Simulation summary

Formula, Space group, System, Functional, Remark, Result
EuSnI4, P21, -, r2SCAN, the magnetic order is undecided, net magnetic moment 1.17 μB/atom
TiNiGe(210), Pnma, treated as non-magnetic, r2SCAN, -, work function 4.58 eV
CrNiAs2, P-3m1, -, r2SCAN, -, volume 15.4 Å³/atom
Ag6SiF12, R-3, -, r2SCAN, -, formation energy -1.83 eV/atom
BaSrO2, R-3m, -, r2SCAN, -, density 5.57 g/cm³; energy above competing phases 23 meV/atom; cohesive energy 5.21 eV/atom
Li3FeSi2O7, P63, (10-11) surface, r2SCAN, may be polar, surface energy 1.44 J/m2
AsSe2, C2, -, derived from diffusion Monte Carlo on cohesion (with LDA's fixed nodes) and from the RPA on formation and cohesion (on r2SCAN's orbitals), -, shortfall of the RPA's cohesive energy 0.05 eV per atom
Zr2CuAs, P21/m, -, r2SCAN, -, volume 18.0 Å³/atom